First-principles data

Formula; Space group; Method; VRH shear modulus G [GPa]; Hill Young's modulus EH [GPa]; Frequency of the highest optical mode at Γ in the computed cell [cm-1]; Mixing energy relative to CuCNS and CuCNSe in the P63mc structure [meV per atom]; Voigt-Reuss-Hill Poisson ratio ν_VRH; Longitudinal sound speed in the polycrystalline material [km/s]
monoclinic Cu₄C₄N₄SeS₃; Cm, no. 8; PET-OMAD-S (machine-learned potential); 17.01; 45.95; 2184; 2.218; 0.350; 4.787